First-principles data

compound	space group	case	functional	remark	isotropic component of the nickel-61 hyperfine tensor [MHz]
monoclinic HfO₂	P2₁/c, monoclinic	nickel interstitial (Niᵢ), charge +3, spin 1/2, about C1 symmetry, nucleus: Ni with 4 O at 1.83 Å and 2 Hf at 2.56 to 2.61 Å, part of the defect and with the most spin	HSE06	transition-metal guests' couplings missed their lab check; much of the isotropic part may be the PAW potential's error; the orbital term is left out, and may be large	-116
wurtzite GaN	-	nickel replacing gallium (NiGa), charge 0, spin 3/2, about C3v symmetry, nucleus: Ni with 4 N at 1.94 to 1.95 Å, part of the defect and with the most spin	DD-PBE0 on HSE06 geometries	transition-metal guests' couplings missed their lab check; much of the isotropic part may be the PAW potential's error; the orbital term is left out, and may be large	56.9